amorphous SiBCN containing 8 atomic percent hydrogen (modeled as Si₂₈B₂₄N₅₄C₈H₁₀), reaction Si-N + CH3OH → Si-OCH3 + H-N of one molecule with one Si-N bond, product structure, from one representative bond of length 1.78 Å between the attacked Si (bound to 4 N) and the departing N (bound to 3 Si, at 111° and 122° to the bond); r2SCAN+rVV10 (remark: the glass is a bond-switching model); distance from the attacked Si to the leaving N 3.15 Å; distance from the attacked Si to the molecule's O 1.69 Å; distance from the molecule's O to the transferred H 2.39 Å; distance from the leaving N to the transferred H 1.01 Å